Simulation summary

HfO2 (Pca21), Si on Hf's site next to a vacancy of O by hybrid DFT (HSE06) → binding energy (positive if they attract) (Si_Hf(0) + v_O(+2) → Si_Hf–v_O(+2)) 1.40 eV, binding energy (positive if they attract) (Si_Hf(0) + v_O(+1) → Si_Hf–v_O(+1)) 1.05 eV, binding energy (positive if they attract) (Si_Hf(0) + v_O(0) → Si_Hf–v_O(0)) 0.64 eV, binding energy (positive if they attract) (Si_Hf(-1) + v_O(0) → Si_Hf–v_O(-1)) 0.88 eV, binding energy (positive if they attract) (Si_Hf(-2) + v_O(0) → Si_Hf–v_O(-2)) 0.94 eV, binding energy (positive if they attract) (Si_Hf(-2) + v_O(-1) → Si_Hf–v_O(-3)) 1.06 eV